Computed values

| Crystal | Space group | Case | Functional | Remark | Result |
|---|---|---|---|---|---|
| CaAs4 | #14 | - | r2SCAN meta-GGA | - | mean first-shell distance ⟨R⟩ for the As site 2.440 Å |
| CTe2 | Cmce | - | rev-vdW-DF2 | - | median photon energy of the optical transitions 1.791 eV |
| MnPt5 | #123 | - | HSE06 hybrid DFT | not the ground state | elastic constant C13 207.9 GPa; elastic constant C33 282.7 GPa; elastic constant C44 83.97 GPa; maximum atom-resolved spin moment 4.361 Bohr magnetons; Poisson's ratio (Hill) 0.367; polycrystalline longitudinal sound velocity 4.104 km s⁻¹ |
| CoIr2W | #139 | up-down-up-down spin configuration | DFT (PBEsol) | - | net spin moment 0.0 μB/atom |
| Zn3BeSe4 | #215 | uniaxially strained by +1.5% along [001] | GLLB-SC | - | electron effective mass m* 0.16 m0 |
| InNa5F8 | #12 | - | DFT (PBEsol) | doubtful: it relaxed to a cell whose proportions differ from the given one's by over 8% | volume per atom 15 Å³ per atom |
| Mo4Ta2Ti | #12 | - | vdW-DF2 | doubtful: it includes the strain energy of another functional's geometry | formation enthalpy 0.0 eV atom⁻¹ |
| Ag3AsS4 (silver tetrathioarsenate) | #31 | - | PET-MAD-S 1.6 (machine-learned potential) | - | formation enthalpy -0.2 eV atom⁻¹ |
| SnAgMn2Te4 | #121 | - | MACE-MPA-0 (machine-learned potential) | - | K0 35 GPa |
| HgBaP | #194 | - | DFT (PBEsol) | - | formation enthalpy -0.6 eV atom⁻¹ |
| Hf3Mn4Al | R-3m | - | DFT (PBEsol) | - | elastic constant C13 119.0 GPa; elastic constant C33 252.4 GPa; elastic constant C44 75.74 GPa; maximum atom-resolved spin moment 1.447 Bohr magnetons; Poisson's ratio (Hill) 0.309; polycrystalline longitudinal sound velocity 4.835 km s⁻¹ |
| Mo4Ta3Nb2 | #164 | - | DFT (PBEsol) | - | lowest Γ-point phonon frequency excluding acoustic modes (imaginary reported as negative) 105.4 1/cm |